Within DFT (PBEsol), Ta substituting for W in WMoSe3Te in P3m1 (1 in 4) (remark: doubtful: it includes the strain energy of another functional's geometry) is found to have a substitution energy of -0.49 eV. Within PET-OMAD-S (machine-learned potential), the Sb_Se defect (site 2 of 4) in 4Hc-tantalum(IV) selenide (1 in 24) (remark: doubtful: it includes the strain energy of another functional's geometry) is found to have a substitution energy of 1.89 eV. Ni substituting for Co in LaCoCuSi2 in I-4m2 (1 in 5) was studied in PET-OMat-S (machine-learned potential), where its substitution energy equals -0.45 eV. Within PET-OMat-S (machine-learned potential), a vanadium-for-Si substitution (site 1 of 2) in alpha-trisilicon tetranitride (1 in 12) is found to have a substitution energy of 1.82 eV. The Cl_S defect (next to 1 Nb and 2 Ta) in a sheet of Ta3NbS8 (1 in 24) was studied in DFT (PBEsol), where its substitution energy equals -0.75 eV. Within DFT (PBEsol), the Co_Pt defect in pyrite-type platinum diantimonide (1 in 8) is found to have a substitution energy of 1.10 eV. The Pt_Ru defect in C15 LaRu2 (1 in 16) was studied in DFT (r2SCAN) (remark: doubtful: it includes the strain energy of another functional's geometry), where its substitution energy equals -1.95 eV. Within PBEsol+D3(BJ), the As_Se defect (site 1 of 2) in γ-indium(II) selenide (1 in 14) (remark: doubtful: it includes the strain energy of another functional's geometry) is found to have a substitution energy of 1.46 eV. Within DFT (r2SCAN), In substituting for Hg in HgZnSTe in R3m (1 in 7) (remark: doubtful) is found to have a substitution energy of -0.46 eV. The Zr_Hf defect (next to 2 C and 4 N) in TiHf2C2N in No. 107 (1 in 10) was studied in PET-OMAD-S (machine-learned potential), where its substitution energy equals 0.12 eV. Within SevenNet-l3i5 (machine-learned potential), the B_C defect in Ge7C in No. 215 (1 in 4) is found to have a substitution energy of -1.25 eV. The Te_P defect in GaAl2PAs2 in No. 8 (1 in 6) was studied in PET-OMAD-S (machine-learned potential), where its substitution energy equals 0.48 eV.